First-principles data

Crystal; Space group; System; Functional; Remark; Result
nickel monoaluminide; Pm-3m; pure shear stress on the (110) plane in the [1-10] direction; DFT (r2SCAN); "this method missed its lab check; in r2SCAN an instability sets in before the peak"; "τ_ideal (true shear stress, first peak) 21.9 GPa; normalized ideal shear strength τ_max/G 0.518"
SnO2; P42/mnm; rutile-type structure, in shear on (110) along [001], other stresses relaxed; DFT-PBEsol; the same calculation in r2SCAN missed its lab check; τ_ideal (true shear stress, first peak) 18.6 GPa
aluminum nitride; P6₃mc; ordered alloy with Sb on 1 of 8 N sites, wurtzite phase, neutral Al₈N₇Sb cell with P3m1 symmetry, sheared on the (10-10) plane in the [-12-10] direction, all other stresses relaxed to zero; DFT-PBEsol; "not checked against measurements; earlier instabilities weren't tested"; "τ_ideal (true shear stress, first peak) 9.17 GPa; shear strain (engineering) at peak stress 21.9 %; solute-induced relative change in the ideal shear strength (ISS) of the host -45.4 %"
Pd₂Al₃; P-3m1; D5₁₃ lattice, sheared in [-12-10] on (0001) with the cell free to relax all other stresses; DFT (r2SCAN); "this method missed its lab check; the indices depend on the axes' setting, which may be turned 180° about c from the usual one"; "τ_ideal (true shear stress, first peak) 10.3 GPa; normalized ideal shear strength τ_max/G 0.140"